Simulation summary

According to DFT-PBEsol, VO$_2$ (vanadium oxide) (I4/mmm, No. 139) (antiferromagnetic order between adjacent (001) planes) has a net magnetic moment μ of 0.00 Bohr magnetons per atom.
According to DFT-PBE, LaFe$_3$Si$_2$ (lanthanum iron silicide) (P6/mmm, No. 191) (under biaxial strain of -1.2% in the (0001) plane) has a net magnetic moment μ of 0.00 Bohr magnetons per atom.